{"formula": "reaction C2H2* → 2 CH* on Si/Ti-terminated C54-TiSi2(131) (axes a < b < c)", "xc": "harmonic transition-state theory on rev-vdW-DF2", "remark": "this method missed its lab check on barriers", "base-10 logarithm of the forward reaction rate constant in s⁻¹ at 200 °C": 2.0, "base-10 logarithm of the forward reaction rate constant in s⁻¹ at 300 °C": 4.0, "base-10 logarithm of the forward reaction rate constant in s⁻¹ at 400 °C": 5.4, "log10(k_rev/s⁻¹) at 300 °C, per site at unit coverages": 2.9, "log10 of the reactive sticking coefficient at 300 °C": 0.0}
{"formula": "the reaction CH3CH(CH3)OH* → CH3CH(CH2)OH* + H* on Ru(0001) precovered with 1.3 dmpd per nm²", "case": "1.59 nm² cell, dmpd: 2,4-dimethylpentadienyl", "xc": "harmonic transition-state theory on r2SCAN+rVV10//rev-vdW-DF2", "remark": "the same calculation in rev-vdW-DF2 missed its lab check on clean surfaces' barriers; may be too fast, as any rise to the separated fragments isn't counted", "base-10 logarithm of the forward reaction rate constant in s⁻¹ at 200 °C": 7.0, "base-10 logarithm of the forward reaction rate constant in s⁻¹ at 300 °C": 7.9, "base-10 logarithm of the forward reaction rate constant in s⁻¹ at 400 °C": 8.5}
{"formula": "the reaction MoCl4* + Al* → MoCl3* + AlCl* on Mo(321) precovered with 5.4 Al per nm²", "case": "1.11 nm² cell", "xc": "harmonic transition-state theory on optB88-vdW//rev-vdW-DF2", "remark": "the same calculation in rev-vdW-DF2 missed its lab check on clean surfaces' barriers; it may split as it lands; only an estimate, as no saddle converged; may be too fast, as any rise to the separated fragments isn't counted", "common logarithm of the rate constant of the forward reaction in s⁻¹ per site, at 200 °C and unit coverages": 6.2, "common logarithm of the rate constant of the forward reaction in s⁻¹ per site, at 300 °C and unit coverages": 7.4, "common logarithm of the rate constant of the forward reaction in s⁻¹ per site, at 400 °C and unit coverages": 8.3}
{"formula": "reaction N2H4* → 2 NH2* on Ir(111) precovered with 2.5 Me-amd per nm²", "case": "1.61 nm² cell, Me-amd: N,N'-dimethylacetamidinate", "xc": "harmonic transition-state theory on r2SCAN+rVV10//rev-vdW-DF2", "remark": "the same calculation in rev-vdW-DF2 missed its lab check on clean surfaces' barriers", "base-10 logarithm of the forward reaction rate constant in s⁻¹ at 200 °C": 9.0, "base-10 logarithm of the forward reaction rate constant in s⁻¹ at 300 °C": 9.6, "base-10 logarithm of the forward reaction rate constant in s⁻¹ at 400 °C": 10.0, "log10(k_rev/s⁻¹) at 300 °C, per site at unit coverages": 0.3}
{"formula": "reaction of adsorbed cyclo[CCH₂CH₂CHCHCH₂CH₂CH] with adsorbed O to adsorbed cyclo[CCH₂CH₂CHCHCH₂CHCH] and OH on Rh(100)", "xc": "harmonic transition-state theory on optB88-vdW//rev-vdW-DF2", "remark": "the same calculation in rev-vdW-DF2 missed its lab check on barriers", "common logarithm of the rate constant of the forward reaction in s⁻¹ per site, at 200 °C and unit coverages": 2.3, "common logarithm of the rate constant of the forward reaction in s⁻¹ per site, at 300 °C and unit coverages": 4.1, "common logarithm of the rate constant of the forward reaction in s⁻¹ per site, at 400 °C and unit coverages": 5.4, "log10(k_rev/s⁻¹) at 300 °C, per site at unit coverages": -0.6}
{"formula": "*Al(CH₃)₃ + *RuCl₂(CO)₃ → *Al(CH₃)₃Cl + *RuCl(CO)₃ on the mixed Al/Ru-terminated RuAl(110) surface", "xc": "harmonic transition-state theory on rev-vdW-DF2", "remark": "this method missed its lab check on barriers; only an estimate, as no saddle converged", "common logarithm of the rate constant of the forward reaction in s⁻¹ per site, at 200 °C and unit coverages": -30.3, "common logarithm of the rate constant of the forward reaction in s⁻¹ per site, at 300 °C and unit coverages": -22.5, "common logarithm of the rate constant of the forward reaction in s⁻¹ per site, at 400 °C and unit coverages": -17.1, "log10(k_rev/s⁻¹) at 300 °C, per site at unit coverages": -22.1}
{"formula": "reaction Si₂Cl₆* → 2 SiCl₃* on Ni/Si-terminated NiSi(111) precovered with 2.6 PF₃ per nm²", "case": "1.16 nm² cell", "xc": "harmonic transition-state theory on rev-vdW-DF2", "remark": "this method missed its lab check on clean surfaces' barriers; only an estimate, as no saddle converged; may be too fast, as any rise to the separated fragments isn't counted; further bonds break past the saddle", "base-10 logarithm of the forward reaction rate constant in s⁻¹ at 200 °C": -2.0, "base-10 logarithm of the forward reaction rate constant in s⁻¹ at 300 °C": 0.4, "base-10 logarithm of the forward reaction rate constant in s⁻¹ at 400 °C": 2.0, "log10(sr) at 300 °C, with sr the reactive sticking coefficient without blocking by the layer": -13.0}
{"formula": "the reaction Ti(N(CH3)2)2Cl2* + SiH3* → Ti(N(CH3)2)2Cl* + SiH3Cl* on Si/Ti-terminated Ti5Si3(0001)", "xc": "harmonic transition-state theory on rev-vdW-DF2", "remark": "this method missed its lab check on barriers; the program warned about an electronic state; the barrier may be too low, as DFT didn't follow the whole path; the barrier may be far too high, as the path may not begin at the reactant's lowest pose", "common logarithm of the rate constant of the forward reaction in s⁻¹ per site, at 200 °C and unit coverages": 3.2, "common logarithm of the rate constant of the forward reaction in s⁻¹ per site, at 300 °C and unit coverages": 4.9, "common logarithm of the rate constant of the forward reaction in s⁻¹ per site, at 400 °C and unit coverages": 6.1, "log10(k_rev/s⁻¹) at 300 °C, per site at unit coverages": 5.2}
{"formula": "reaction Ni(acac)2* → Ni(CH3C(O)CC(CH3)O)(acac)* + H* on Al/Ni-terminated NiAl(110) precovered with 4.9 C2H5 per nm²", "case": "1.64 nm² cell, acac: acetylacetonate", "xc": "harmonic transition-state theory on r2SCAN+rVV10//rev-vdW-DF2", "remark": "the same calculation in rev-vdW-DF2 missed its lab check on clean surfaces' barriers; may be too fast, as any rise to the separated fragments isn't counted", "base-10 logarithm of the forward reaction rate constant in s⁻¹ at 200 °C": -8.4, "base-10 logarithm of the forward reaction rate constant in s⁻¹ at 300 °C": -5.1, "base-10 logarithm of the forward reaction rate constant in s⁻¹ at 400 °C": -2.9, "log10(sr) at 300 °C, with sr the reactive sticking coefficient without blocking by the layer": -16.5}
{"formula": "the reaction Cu(hfac)2* + O* → Cu(hfac)* + CF3C(O)2CHC(CF3)O* on Cu(111)", "case": "hfac: hexafluoroacetylacetonate", "xc": "harmonic transition-state theory on optB88-vdW//rev-vdW-DF2", "remark": "the same calculation in rev-vdW-DF2 missed its lab check on barriers; only an estimate, as no saddle converged", "common logarithm of the rate constant of the forward reaction in s⁻¹ per site, at 200 °C and unit coverages": 4.5, "common logarithm of the rate constant of the forward reaction in s⁻¹ per site, at 300 °C and unit coverages": 5.8, "common logarithm of the rate constant of the forward reaction in s⁻¹ per site, at 400 °C and unit coverages": 6.7, "log10(k_rev/s⁻¹) at 300 °C, per site at unit coverages": 7.6}
{"formula": "the reaction CoCl2* → CoCl* + Cl* on Co/Si-terminated CoSi(100) precovered with 13.7 Si per nm²", "case": "1.17 nm² cell", "xc": "harmonic transition-state theory on r2SCAN+rVV10//rev-vdW-DF2", "remark": "the same calculation in rev-vdW-DF2 missed its lab check on clean surfaces' barriers; it may split as it lands; the saddle has no imaginary mode on a rigid slab; the slab's lower magnetic state isn't used", "base-10 logarithm of the forward reaction rate constant in s⁻¹ at 200 °C": 10.5, "base-10 logarithm of the forward reaction rate constant in s⁻¹ at 300 °C": 10.9, "base-10 logarithm of the forward reaction rate constant in s⁻¹ at 400 °C": 11.1}
{"formula": "the reaction SiFN(CH3)2* → N(CH3)2* + SiF* on Si-terminated Mo5Si3(110)", "xc": "harmonic transition-state theory on RPBE//rev-vdW-DF2", "base-10 logarithm of the forward reaction rate constant in s⁻¹ at 200 °C": 0.0, "base-10 logarithm of the forward reaction rate constant in s⁻¹ at 300 °C": 2.0, "base-10 logarithm of the forward reaction rate constant in s⁻¹ at 400 °C": 3.5, "log10(k_rev/s⁻¹) at 300 °C, per site at unit coverages": 3.6}